DFT results

the gas-phase ligand exchange Ti(N(CH3)2)2Cl2 + Si2H6 → TiH(N(CH3)2)2Cl + SiH3SiH2Cl was studied in ωB97X-D3(BJ), where its Ti-H distance (new bond in the first product) equals 1.70 Å, its Ti-H Mayer bond order (new bond in the first product) equals 0.93, its Hirshfeld charge on the Ti in the first product equals 0.43 e, its Si-Cl distance (new bond in the second product) equals 2.06 Å, its Si-Cl Mayer bond order (new bond in the second product) equals 1.11 and its Hirshfeld charge on the Si at the reaction site in the second product equals 0.25 e.